Simulation summary

* a-In–Ga–Zn–O with cation ratio In:Ga:Zn = 2:3:1, O atom (of a hydroxyl; neighbours Ga at 1.89 Å (which has 4 O), Ga at 2.11 Å (5 O); H at 0.971 Å; 0.97 Å from the defect) at interstitial H (charge +1; as a hydroxyl; nearest metals Ga at 2.4 Å, Ga at 2.5 Å, Ga at 3.2 Å, Ga at 3.2 Å and In at 3.5 Å), broadening of 1 eV, energy axis shifted so the ZnO peak matches experiment: r2SCAN with a full core hole (remark: not checked against measurements; a learned potential made the glass; includes a lasting rearrangement of the glass) maximum cross section σ$_{max}$ of the sole O K-edge absorption peak 1.92 Mb
* low-density a-InGaZnO$_{4}$ (ρ = 5.53 g/cm³), O atom (neighbours Ga at 1.83 Å (which has 4 O), Ga at 1.85 Å (4 O), Zn at 2.06 Å (4 O)), pristine, quenched model 8, 1 eV broadening, energies calibrated against the measured ZnO peak: LAK with a full core hole on r2SCAN geometries (remark: not checked against measurements; a learned potential made the glass) absolute height of the 1st of 3 peaks in the oxygen K-edge absorption spectrum 1.20 Mb, O K-edge absorption cross section at the 2nd of 3 peaks 0.86 Mb, maximum cross-section of the 3rd of 3 peaks in the O K-edge absorption spectrum 0.42 Mb